Calculated properties

dielectric-dependent range-separated hybrid r2SCAN run on free-standing monolayer 2H-WS2 (remark: such values missed their lab check) finished: VBM relative to the vacuum level = -6.43 eV
HSE06//r2SCAN+rVV10 run on Si(110), with one H on each top Si atom (remark: a thin slab's edges, which may be those of its other face) finished: valence band maximum relative to vacuum = -5.05 eV, energy of the bottom of the conduction band, with the vacuum level as zero = -3.40 eV
r2SCAN+rVV10 run on α-quartz SiO2(0001) with 9.7 geminal silanols per nm² (remark: a thin slab's edges, which may be those of its other face) finished: valence band maximum relative to vacuum = -8.37 eV, energy of the bottom of the conduction band, with the vacuum level as zero = -1.91 eV
r2SCAN+rVV10 run on free-standing monolayer InSe (remark: such values missed their lab check) finished: VBM relative to the vacuum level = -6.27 eV